Calculated properties

HSE06 hybrid DFT run on orthorhombic Nb2 Si2 Ta1 Ti1 (space group Immm) (remark: doubtful: the cell and its end members may not have kept one structure) finished: NbTiSi–NbTaSi mixing energy (I4/mmm endmembers as reference) = -14.39 meV/atom